Formula  Symmetry  Functional  Remark  Energy per atom referenced to the P6222 structure [meV atom⁻¹]
tetragonal WSi2  I4/mmm  TPSS  doubtful: it includes the strain energy of another functional's geometry  -64.00
CO2  P3221  GGA-PBEsol  -  -153.8
SnO$_{2}$  P3$_{1}$21  PET-OMAD-S (machine-learned potential)  -  -102.8
rutile GeO$_{2}$  P4$_{2}$/mnm  rigid-ion Morse (force field)  -  -33.10